Relaxed structures from a DFT study of SiHCl2 adsorbed on Ni/Si-terminated NiSi(111) precovered with 2.6 PF3 per nm²

They can include metastable forms and reference structures, such as a clean host or a free molecule. Learned potentials proposed many of the starting structures, and made any amorphous part.

A slab (Cl2F9HNi42P3Si49), relaxed in rev-vdW-DF2 with the first 51 atoms held:
106
Lattice="12.2077 0 0 -3.6401 9.4845 0 0 0 25" pbc="T T F"
Si 10.925 0.632 6
Si 5.643 3.794 6
Si 0.36 6.955 6
Ni 10.224 2.833 6.214
Ni 4.942 5.995 6.214
Ni -0.341 9.156 6.214
Si 5.426 0.475 6.349
Si 0.144 3.637 6.349
Si 7.069 6.798 6.349
Si 1.746 1.488 6.425
Si 8.671 4.65 6.425
Si 3.389 7.811 6.425
Ni 3.874 2.291 6.56
Ni -1.409 5.453 6.56
Ni 5.516 8.614 6.56
Si 8.455 1.331 6.774
Si 3.172 4.492 6.774
Si -2.11 7.654 6.774
Ni 6.365 2.25 7.511
Ni 1.083 5.412 7.511
Ni 8.008 8.573 7.511
Ni -0.119 1.743 7.78
Ni 6.806 4.905 7.78
Ni 1.523 8.066 7.78
Si 9.998 2.662 8.517
Si 4.716 5.824 8.517
Si -0.567 8.985 8.517
Ni 2.372 1.702 8.731
Ni 9.297 4.863 8.731
Ni 4.015 8.025 8.731
Si 6.102 0.357 8.942
Si 4.499 2.505 8.866
Si 0.82 3.518 8.942
Si -0.783 5.667 8.866
Si 7.745 6.68 8.942
Si 6.142 8.828 8.866
Ni 8.229 1.16 9.077
Ni 2.947 4.321 9.077
Ni -2.336 7.483 9.077
Si 0.603 0.2 9.291
Si 7.528 3.361 9.291
Si 2.246 6.522 9.291
Ni 10.721 1.119 10.028
Ni 5.438 4.28 10.028
Ni 0.156 7.441 10.028
Ni 4.236 0.612 10.296
Ni -1.046 3.773 10.296
Ni 5.879 6.934 10.296
Si 2.147 1.531 11.033
Si 9.072 4.692 11.033
Si 3.789 7.854 11.033
Ni 1.426 3.713 11.242
Ni 8.375 6.891 11.223
Ni 6.694 0.566 11.252
Si 8.849 1.364 11.379
Si 5.149 2.388 11.421
Si 3.576 4.527 11.388
Si -0.129 5.551 11.422
Si -1.685 7.728 11.416
Si 6.808 8.703 11.442
Ni 2.02 6.308 11.534
Ni 0.383 0.011 11.57
Ni 7.298 3.162 11.559
Si -0.331 2.216 11.874
Si 6.619 5.389 11.857
Si 1.314 8.526 11.872
Ni 2.863 0.022 12.644
Ni 9.781 3.151 12.572
Ni 4.526 6.321 12.556
Ni 3.268 2.643 12.801
Ni -2.008 5.825 12.802
Ni 4.893 8.96 12.807
Si 6.511 0.349 13.621
Ni 5.712 2.54 13.624
Si 1.276 3.476 13.638
Ni 0.443 5.707 13.621
Si 8.22 6.691 13.597
Ni 7.372 8.889 13.652
Si 2.575 6.331 13.812
Si 0.918 0.141 13.926
Si 9.419 1.237 13.931
Si 7.827 3.23 13.873
Si 4.198 4.394 13.952
Si -1.09 7.592 14.011
Ni -0.596 1.96 14.239
Si -1.125 4.235 14.182
Ni 6.404 5.111 14.209
Si 5.815 7.381 14.19
Ni 1.16 8.254 14.234
Si 4.09 1.089 14.342
P 1.676 7.797 16.242
P 11.207 2.057 16.321
P 6.595 5.134 16.308
Si 3.618 1.661 16.589
F 3.225 7.712 16.581
F 9.822 2.653 16.818
Cl 2.946 3.632 16.763
F 1.24 6.388 16.808
F 7.889 5.803 16.919
F 11.138 0.704 17.127
F 6.677 3.753 17.07
F 5.531 5.829 17.244
F -0.082 2.877 17.303
Cl 2.124 0.449 17.378
H 4.789 1.621 17.5
F 1.286 8.634 17.53

A slab (Cl2F9HNi42P3Si49), relaxed in rev-vdW-DF2 with the first 51 atoms held:
106
Lattice="12.2077 0 0 -3.6401 9.4845 0 0 0 25" pbc="T T F"
Si 10.925 0.632 6
Si 5.643 3.794 6
Si 0.36 6.955 6
Ni 10.224 2.833 6.214
Ni 4.942 5.995 6.214
Ni -0.341 9.156 6.214
Si 5.426 0.475 6.349
Si 0.144 3.637 6.349
Si 7.069 6.798 6.349
Si 1.746 1.488 6.425
Si 8.671 4.65 6.425
Si 3.389 7.811 6.425
Ni 3.874 2.291 6.56
Ni -1.409 5.453 6.56
Ni 5.516 8.614 6.56
Si 8.455 1.331 6.774
Si 3.172 4.492 6.774
Si -2.11 7.654 6.774
Ni 6.365 2.25 7.511
Ni 1.083 5.412 7.511
Ni 8.008 8.573 7.511
Ni -0.119 1.743 7.78
Ni 6.806 4.905 7.78
Ni 1.523 8.066 7.78
Si 9.998 2.662 8.517
Si 4.716 5.824 8.517
Si -0.567 8.985 8.517
Ni 2.372 1.702 8.731
Ni 9.297 4.863 8.731
Ni 4.015 8.025 8.731
Si 6.102 0.357 8.942
Si 4.499 2.505 8.866
Si 0.82 3.518 8.942
Si -0.783 5.667 8.866
Si 7.745 6.68 8.942
Si 6.142 8.828 8.866
Ni 8.229 1.16 9.077
Ni 2.947 4.321 9.077
Ni -2.336 7.483 9.077
Si 0.603 0.2 9.291
Si 7.528 3.361 9.291
Si 2.246 6.522 9.291
Ni 10.721 1.119 10.028
Ni 5.438 4.28 10.028
Ni 0.156 7.441 10.028
Ni 4.236 0.612 10.296
Ni -1.046 3.773 10.296
Ni 5.879 6.934 10.296
Si 2.147 1.531 11.033
Si 9.072 4.692 11.033
Si 3.789 7.854 11.033
Ni 6.732 0.568 11.211
Ni 1.414 3.729 11.249
Ni 8.354 6.875 11.235
Si 8.877 1.399 11.406
Si 5.166 2.38 11.44
Si 3.567 4.532 11.378
Si -0.133 5.55 11.432
Si -1.7 7.691 11.403
Si 6.8 8.707 11.436
Ni -3.264 9.466 11.535
Ni 7.307 3.173 11.57
Ni 2.012 6.325 11.56
Si -0.323 2.204 11.864
Si 6.592 5.379 11.874
Si 1.331 8.553 11.86
Ni 2.873 0.003 12.572
Ni 9.788 3.178 12.623
Ni 4.496 6.317 12.579
Ni 3.249 2.643 12.802
Ni -2.018 5.813 12.79
Ni 4.918 8.985 12.799
Si 6.58 0.388 13.576
Ni 5.726 2.574 13.648
Si 1.227 3.517 13.62
Ni 0.415 5.705 13.648
Si 8.187 6.644 13.622
Ni 7.362 8.879 13.652
Si 0.921 0.017 13.823
Si 7.847 3.304 13.927
Si 4.133 4.403 13.931
Si 2.535 6.391 13.873
Si 9.467 1.274 13.998
Si -1.081 7.564 13.988
Si 4.161 1.071 14.195
Ni -0.491 1.949 14.218
Ni 6.326 5.123 14.236
Si 5.788 7.404 14.211
Ni 1.144 8.291 14.214
Si -1.223 4.246 14.336
H 9.084 6.013 16.173
P -0.034 1.669 16.267
P 5.933 5.168 16.324
P 1.45 8.468 16.303
Si 10.085 4.935 16.413
F 1.39 1.044 16.597
F 6.173 0.027 16.794
F 4.555 5.753 16.843
F 11.312 0.674 17.13
F 5.869 3.792 17.088
F 1.991 7.223 17.102
F 0.08 2.861 17.294
F 6.86 5.955 17.329
F 0.287 8.884 17.281
Cl 9.102 3.379 17.386
Cl -0.771 5.769 17.733

A slab (Cl2F9HNi42P3Si49), relaxed in rev-vdW-DF2 with the first 51 atoms held:
106
Lattice="12.2077 0 0 -3.6401 9.4845 0 0 0 25" pbc="T T F"
Si 10.925 0.632 6
Si 5.643 3.794 6
Si 0.36 6.955 6
Ni 10.224 2.833 6.214
Ni 4.942 5.995 6.214
Ni -0.341 9.156 6.214
Si 5.426 0.475 6.349
Si 0.144 3.637 6.349
Si 7.069 6.798 6.349
Si 1.746 1.488 6.425
Si 8.671 4.65 6.425
Si 3.389 7.811 6.425
Ni 3.874 2.291 6.56
Ni -1.409 5.453 6.56
Ni 5.516 8.614 6.56
Si 8.455 1.331 6.774
Si 3.172 4.492 6.774
Si -2.11 7.654 6.774
Ni 6.365 2.25 7.511
Ni 1.083 5.412 7.511
Ni 8.008 8.573 7.511
Ni -0.119 1.743 7.78
Ni 6.806 4.905 7.78
Ni 1.523 8.066 7.78
Si 9.998 2.662 8.517
Si 4.716 5.824 8.517
Si -0.567 8.985 8.517
Ni 2.372 1.702 8.731
Ni 9.297 4.863 8.731
Ni 4.015 8.025 8.731
Si 6.102 0.357 8.942
Si 4.499 2.505 8.866
Si 0.82 3.518 8.942
Si -0.783 5.667 8.866
Si 7.745 6.68 8.942
Si 6.142 8.828 8.866
Ni 8.229 1.16 9.077
Ni 2.947 4.321 9.077
Ni -2.336 7.483 9.077
Si 0.603 0.2 9.291
Si 7.528 3.361 9.291
Si 2.246 6.522 9.291
Ni 10.721 1.119 10.028
Ni 5.438 4.28 10.028
Ni 0.156 7.441 10.028
Ni 4.236 0.612 10.296
Ni -1.046 3.773 10.296
Ni 5.879 6.934 10.296
Si 2.147 1.531 11.033
Si 9.072 4.692 11.033
Si 3.789 7.854 11.033
Ni 6.695 0.566 11.246
Ni 1.426 3.713 11.245
Ni 8.375 6.89 11.221
Si 8.85 1.366 11.377
Si 5.147 2.39 11.423
Si 3.577 4.529 11.39
Si -0.128 5.549 11.434
Si -1.685 7.729 11.415
Si 6.81 8.701 11.445
Ni 2.018 6.306 11.531
Ni 0.383 0.01 11.569
Ni 7.296 3.161 11.559
Si -0.332 2.216 11.875
Si 6.617 5.39 11.857
Si 1.312 8.526 11.87
Ni 2.86 0.023 12.65
Ni 9.779 3.153 12.573
Ni 4.528 6.325 12.56
Ni 3.264 2.648 12.803
Ni -2.011 5.832 12.801
Ni 4.896 8.962 12.802
Si 6.513 0.356 13.604
Ni 5.707 2.539 13.628
Si 1.273 3.485 13.643
Ni 0.445 5.724 13.647
Si 8.212 6.698 13.596
Ni 7.367 8.895 13.657
Si 2.575 6.359 13.805
Si 0.911 0.144 13.926
Si 9.412 1.239 13.931
Si 7.823 3.234 13.872
Si 4.192 4.401 13.954
Si -1.088 7.593 14.015
Ni -0.605 1.97 14.239
Si -1.127 4.246 14.179
Ni 6.401 5.114 14.206
Si 5.805 7.391 14.214
Ni 1.171 8.256 14.235
Si 4.079 1.094 14.342
P 11.172 2.111 16.315
P 6.585 5.124 16.307
P 1.733 8.034 16.268
Si 3.552 1.599 16.59
F 2.456 6.693 16.708
F 9.793 2.746 16.782
Cl 3.026 3.6 16.84
F 2.831 9.029 16.83
F 7.9 5.749 16.921
F 6.621 3.739 17.065
F 11.058 0.778 17.151
F 5.544 5.853 17.242
Cl 1.957 0.462 17.285
F -0.112 2.934 17.291
H 4.675 1.384 17.541
F 0.736 8.077 17.492

A slab (Cl2F9HNi42P3Si49), relaxed in rev-vdW-DF2 with the first 51 atoms held:
106
Lattice="12.2077 0 0 -3.6401 9.4845 0 0 0 25" pbc="T T F"
Si 10.925 0.632 6
Si 5.643 3.794 6
Si 0.36 6.955 6
Ni 10.224 2.833 6.214
Ni 4.942 5.995 6.214
Ni -0.341 9.156 6.214
Si 5.426 0.475 6.349
Si 0.144 3.637 6.349
Si 7.069 6.798 6.349
Si 1.746 1.488 6.425
Si 8.671 4.65 6.425
Si 3.389 7.811 6.425
Ni 3.874 2.291 6.56
Ni -1.409 5.453 6.56
Ni 5.516 8.614 6.56
Si 8.455 1.331 6.774
Si 3.172 4.492 6.774
Si -2.11 7.654 6.774
Ni 6.365 2.25 7.511
Ni 1.083 5.412 7.511
Ni 8.008 8.573 7.511
Ni -0.119 1.743 7.78
Ni 6.806 4.905 7.78
Ni 1.523 8.066 7.78
Si 9.998 2.662 8.517
Si 4.716 5.824 8.517
Si -0.567 8.985 8.517
Ni 2.372 1.702 8.731
Ni 9.297 4.863 8.731
Ni 4.015 8.025 8.731
Si 6.102 0.357 8.942
Si 4.499 2.505 8.866
Si 0.82 3.518 8.942
Si -0.783 5.667 8.866
Si 7.745 6.68 8.942
Si 6.142 8.828 8.866
Ni 8.229 1.16 9.077
Ni 2.947 4.321 9.077
Ni -2.336 7.483 9.077
Si 0.603 0.2 9.291
Si 7.528 3.361 9.291
Si 2.246 6.522 9.291
Ni 10.721 1.119 10.028
Ni 5.438 4.28 10.028
Ni 0.156 7.441 10.028
Ni 4.236 0.612 10.296
Ni -1.046 3.773 10.296
Ni 5.879 6.934 10.296
Si 2.147 1.531 11.033
Si 9.072 4.692 11.033
Si 3.789 7.854 11.033
Ni 1.442 3.721 11.213
Ni 8.381 6.891 11.189
Ni 6.689 0.568 11.284
Si 8.85 1.349 11.386
Si 5.152 2.406 11.383
Si 3.575 4.555 11.404
Si -0.107 5.543 11.434
Si -1.685 7.706 11.392
Si 6.822 8.696 11.439
Ni 2.013 6.33 11.536
Ni 0.392 0.004 11.565
Ni 7.314 3.169 11.56
Si -0.305 2.216 11.86
Si 6.637 5.402 11.87
Si 1.298 8.531 11.877
Ni 9.818 3.137 12.549
Ni 2.842 0.005 12.622
Ni 4.476 6.295 12.649
Ni 3.297 2.676 12.789
Ni -1.993 5.79 12.776
Ni 4.921 8.91 12.809
Ni 5.787 2.496 13.566
Si 1.277 3.483 13.579
Si 8.25 6.71 13.551
Si 6.569 0.274 13.66
Ni 0.463 5.732 13.65
Ni 7.359 8.867 13.662
Si 2.536 6.604 13.812
Si 0.906 0.091 13.925
Si 9.472 1.209 13.927
Si 7.9 3.112 13.868
Si 4.371 4.35 14.024
Si -1.165 7.559 13.975
Si 4.161 1.116 14.187
Ni -0.547 1.938 14.228
Si -1.097 4.216 14.18
Ni 6.596 5.063 14.227
Si 5.837 7.315 14.244
Ni 1.023 8.342 14.261
Si 3.231 4.127 16.048
H 1.756 4.197 16.156
P 7.245 5.015 16.241
P 11.465 1.865 16.327
P 0.97 8.15 16.355
Cl 3.519 1.995 16.517
F 8.816 5.001 16.478
F 11.636 0.457 17.018
F 10.095 2.27 17.008
F 1.147 6.706 16.962
F 6.891 3.79 17.17
F 6.941 6.192 17.249
F -0.312 8.548 17.19
F 2.052 8.895 17.23
F 0.205 2.688 17.288
Cl 3.963 5.13 17.705

A slab (Cl2F9HNi42P3Si49), relaxed in rev-vdW-DF2 with the first 51 atoms held:
106
Lattice="12.2077 0 0 -3.6401 9.4845 0 0 0 25" pbc="T T F"
Si 10.925 0.632 6
Si 5.643 3.794 6
Si 0.36 6.955 6
Ni 10.224 2.833 6.214
Ni 4.942 5.995 6.214
Ni -0.341 9.156 6.214
Si 5.426 0.475 6.349
Si 0.144 3.637 6.349
Si 7.069 6.798 6.349
Si 1.746 1.488 6.425
Si 8.671 4.65 6.425
Si 3.389 7.811 6.425
Ni 3.874 2.291 6.56
Ni -1.409 5.453 6.56
Ni 5.516 8.614 6.56
Si 8.455 1.331 6.774
Si 3.172 4.492 6.774
Si -2.11 7.654 6.774
Ni 6.365 2.25 7.511
Ni 1.083 5.412 7.511
Ni 8.008 8.573 7.511
Ni -0.119 1.743 7.78
Ni 6.806 4.905 7.78
Ni 1.523 8.066 7.78
Si 9.998 2.662 8.517
Si 4.716 5.824 8.517
Si -0.567 8.985 8.517
Ni 2.372 1.702 8.731
Ni 9.297 4.863 8.731
Ni 4.015 8.025 8.731
Si 6.102 0.357 8.942
Si 4.499 2.505 8.866
Si 0.82 3.518 8.942
Si -0.783 5.667 8.866
Si 7.745 6.68 8.942
Si 6.142 8.828 8.866
Ni 8.229 1.16 9.077
Ni 2.947 4.321 9.077
Ni -2.336 7.483 9.077
Si 0.603 0.2 9.291
Si 7.528 3.361 9.291
Si 2.246 6.522 9.291
Ni 10.721 1.119 10.028
Ni 5.438 4.28 10.028
Ni 0.156 7.441 10.028
Ni 4.236 0.612 10.296
Ni -1.046 3.773 10.296
Ni 5.879 6.934 10.296
Si 2.147 1.531 11.033
Si 9.072 4.692 11.033
Si 3.789 7.854 11.033
Ni 6.726 0.562 11.222
Ni 1.448 3.733 11.198
Ni 8.338 6.888 11.262
Si 8.859 1.386 11.405
Si 5.186 2.378 11.445
Si 3.591 4.548 11.392
Si -0.113 5.541 11.446
Si -1.71 7.676 11.392
Si 6.799 8.72 11.392
Ni 0.386 0.004 11.552
Ni 7.314 3.173 11.572
Ni 2.033 6.336 11.572
Si 6.572 5.38 11.843
Si -0.292 2.239 11.865
Si 1.338 8.551 11.866
Ni 9.764 3.131 12.629
Ni 4.48 6.335 12.616
Ni -0.757 9.469 12.556
Ni 3.284 2.631 12.776
Ni -2.024 5.782 12.813
Ni 4.932 8.991 12.792
Si 6.58 0.345 13.603
Si 1.317 3.554 13.564
Si 8.149 6.606 13.625
Ni 7.421 8.829 13.579
Ni 5.773 2.584 13.658
Ni 0.436 5.718 13.661
Si 7.881 3.555 13.913
Si 2.558 6.426 13.923
Si -2.683 9.469 13.862
Si 9.649 1.155 13.966
Si 4.135 4.391 13.968
Si -1.099 7.55 13.96
Ni 6.304 5.157 14.133
Si 4.2 1.065 14.164
Ni -0.377 1.934 14.215
Si -1.116 4.198 14.226
Ni 1.099 8.275 14.217
Si 5.732 7.485 14.258
P 8.359 2.029 15.79
H 6.299 4.945 15.796
P 0.111 1.916 16.281
Si 5.9 6.413 16.274
P 1.027 8.259 16.325
F 8.445 0.643 16.628
F 1.619 1.596 16.64
F 6.999 2.417 16.565
F 9.366 2.861 16.708
F 1.053 6.857 17.044
F -0.217 8.86 17.09
F 2.161 8.972 17.148
F 11.635 0.878 17.245
F -0.02 3.208 17.174
Cl 7.517 6.923 17.442
Cl 4.254 6.053 17.46
